| formula | space group | case | method | remark | substitution energy [eV] |
|---|---|---|---|---|---|
| WMoGe2Si2 | Amm2 | Zr substituting for W, 1 in 6 | MS2 | doubtful: it includes the strain energy of another functional's geometry | -0.25 |
| Ga6Al2N5P3 | Cm | Si substituting for P (site 3 of 3), 1 in 6 | HSE06 | doubtful | 2.25 |
| Ba₆Ag₅Ga | C2/m | Zn on the Ag site (site 3 of 3), substitution level 1/10 | r2SCAN+SOC | doubtful: it includes the strain energy of another functional's geometry | 0.16 |
| WMoRuNi | Pmm2 | Fe on the Mo site, substitution level 1/8 | r²SCAN | - | 0.69 |
| SbP₅ | Cm | Ge on the P site (site 2 of 5), substitution level 1/30 | r2SCAN+D3(BJ)-ATM+SOC | doubtful: it includes the strain energy of another functional's geometry | -0.01 |
| IrPdNi2Si2 | P4mm | Al substituting for Si (next to 1 Ir, 4 Ni and 4 Pd), 1 in 8 | HSE06 | doubtful: it includes the strain energy of another functional's geometry | 0.49 |
| Ba2Pt5Au5 | Pmmm | Pd substituting for Au (6-fold site), 1 in 10 | PET-OMat-S (machine-learned potential) | - | 0.08 |
| LaCu₁₀In | Pmmm | Pd on the Cu site (site 3 of 5), substitution level 1/20 | r²SCAN | - | -0.71 |